Calculated properties

Crystal  Case  Functional  Shortest Ir–O bond [Å]  max. Ir-O bond distance [Å]  Perpendicular height above the outermost heavy atom of the adsorbate-free substrate [Å]
bare Ir(111)  Ir atom (bonded to 6 O) of intact adsorbed Ir(acac)3, coverage 0.63 per nm²  r2SCAN+rVV10  2.00  2.08  3.1